compound & space group & method & root-mean-square Fermi velocity [10⁵ m/s] & plasma frequency along a [eV] & plasma frequency along b [eV] & plasma frequency along c [eV] \\
\hline
Tl2BiSb & Fm-3m & r2SCAN & 11.42 & 7.99 & 7.99 & 7.99 \\
orthorhombic BeCu$_4$P$_2$ & Ibam, No. 72 & r2SCAN & 3.87 & 2.09 & 1.59 & 2.31 \\
trigonal Ga$_2$ZnPt$_2$ & P$\bar{3}$m1, No. 164 & r2SCAN & 9.94 & 7.03 & 7.03 & 5.79 \\
TlMgGa4O8 & F-43m & r2SCAN & 3.94 & 2.20 & 2.20 & 2.20 \\
trigonal Al$_7$Re$_4$Ge & P3$_2$12, No. 153 & r2SCAN & 1.78 & 1.54 & 1.54 & 2.78 \\
orthorhombic NaGeSi$_5$ & Pnma, No. 62 & r2SCAN & 6.33 & 2.82 & 5.55 & 1.90 \\
GaAl2C & P63/mmc & r2SCAN & 10.48 & 6.50 & 6.50 & 3.29 \\
hexagonal Ti$_3$Li$_2$Sb$_3$ & P6$_3$/mcm, No. 193 & r2SCAN & 1.10 & 0.98 & 0.98 & 0.71 \\